Calculated properties

- Zr2Rh2O7 (Fd-3m): r²SCAN electron density-of-states effective mass 1.5 m_e, electron effective density of states (Nc) at 300 K 4.5e+19 per cm³, energy separation to the next conduction band 0.00 eV, hole effective mass m_h* 3.6 m_e, effective hole mass for density of states calculations 9.1 m_e, effective valence band density of states (300 K) 6.9e+20 per cm³
- Sn2MnO2Br2 (C2/m): r2SCAN+U+rVV10 mean local plus induced spin moment per Mn atom 5 μB
- Sr3InRhO6 (R-3c): r²SCAN In quadrupolar coupling magnitude 168 MHz, highest ν_NQR(In) 28.1 MHz, zz component of the Rh electric-field-gradient tensor in its principal axis system 2.91 ×10²¹ V/m², electric field gradient asymmetry η at the rhodium nucleus 0.00, zz component of the O electric-field-gradient tensor in its principal axis system -6.31 ×10²¹ V/m², electric field gradient asymmetry η at the oxygen nucleus 0.87
- La2In (Cmcm): r²SCAN zz component of the In electric-field-gradient tensor in its principal axis system 13.1 ×10²¹ V/m², electric field gradient asymmetry η at the indium nucleus 0.33, In quadrupolar coupling magnitude 244 MHz, highest ν_NQR(In) 40.3 MHz
- CeRbON (R3m): HSE06 theoretical energy band gap 3.17 eV
- Zn6AuCa2 (P-3m1): r²SCAN hyperbolic window width 0.00 eV, ⟨ε_2^inter⟩ (800–2500 nm) 54
- Cs2SiTeSeS (C2/m): r2SCAN+rVV10 average QTAIM atomic volume of Cs 40.4 Å³, average QTAIM atomic volume of Si 9.7 Å³, average QTAIM atomic volume of Te 53.9 Å³, average QTAIM atomic volume of Se 45.3 Å³, average QTAIM atomic volume of S 35.4 Å³
- Ga4PtBa (Pmma): r²SCAN average QTAIM charge of Ba 1.22 e, average QTAIM charge of Pt -1.43 e, average QTAIM charge of Ga 0.05 e
- SnBa2Te4 (P2_1/m): r2SCAN+rVV10 average QTAIM atomic volume of Ba 29.7 Å³, average QTAIM atomic volume of Sn 24.0 Å³, average QTAIM atomic volume of Te 48.3 Å³
- Al3Co3Si (R-3m): r²SCAN Co 3d PDOS per atom integrated over occupied states 8.1, occupied Co 3d band centre relative to E_F -2.12 eV, Al 3p PDOS per atom integrated over occupied states 2.2, occupied Al 3p band centre relative to E_F -4.38 eV, Si 3p PDOS per atom integrated over occupied states 2.9, occupied Si 3p band centre relative to E_F -4.64 eV
- Rh5FeZr6 (Cmmm): r²SCAN d_NN(Zr–Fe) 2.80 angstrom, d_NN(Zr–Rh) 2.81 angstrom
- Al3Nb4Zr2C3 (C2/c): r²SCAN zz component of the Zr electric-field-gradient tensor in its principal axis system 4.56 ×10²¹ V/m², electric field gradient asymmetry η at the zirconium nucleus 0.25, Zr quadrupolar coupling magnitude 19.4 MHz, highest ν_NQR(Zr) 5.75 MHz